Computed values

| Crystal | Symmetry | Case | Theory | Remark | Total fluorine spin population [electrons] | Total gallium spin population [electrons] | Total hafnium spin population [electrons] | Total oxygen spin population [electrons] | Total zirconium spin population [electrons] |
|---|---|---|---|---|---|---|---|---|---|
| ordered Hf<sub>0.5</sub>Zr<sub>0.5</sub>O<sub>2</sub> | Pc | F<sub>O</sub>–Ga<sub>Hf</sub> pair, polar orthorhombic phase, Hf and Zr in alternate (001) planes, charge -1, spin 1/2, on the O site with 2 Hf and 1 Zr at a mean 2.11 Å, about C1 symmetry | r2SCAN on HSE06 geometries | this charge is never the stable one | 0.04 | 0.49 | 0.03 | 0.35 | 0.09 |